Calculated properties

We ran PBE on HfZr₂TiO₈ in Pmm2, #25 and found that its lattice constant a is 3.562 Å, its lattice constant b is 3.566 Å, its lattice constant c is 10.51 Å, its density is 6.676 g/cm³ and its mean distance to the nearest neighbour is 2.032 Å.
We ran GFN1-xTB (tight binding) on In₂GaAl₃P₆ in P-4m2, #115 (-1% biaxial strain parallel to (110)) and found that its energy relative to the unstrained cell is 1.365 meV/atom and its mean in-plane stress, positive in tension is -0.975 GPa.
When La2ScYO6 in P4/mmm is calculated with PBEsol (remark: doubtful), the hole mass (harmonic mean over directions) is 0.688 m_e.
When Mg₂Zn₃O₅ in Imm2, #44 (+1.5% biaxial strain parallel to (010)) is calculated with r2SCAN, the volume is 12.0 Å³ per atom.
We ran PBEsol on Sr₃LaSi₈ in R32, #155 (remark: without LO-TO splitting) and found that its highest zone-center phonon is 433 cm⁻¹.
We ran rSCAN on In₂TeS in Fmmm, #69 and found that its computed smallest direct gap is 0.173 eV.
We ran PET-OMAD-S+D3(BJ) (machine-learned potential) on copper tantalum selenide in P-43m, #215 and found that its volume is 20.4 Å³ per atom.
We ran r2SCAN on CaCuVF6 in P-31c and found that its magnetic moment is 0.22 μB per atom.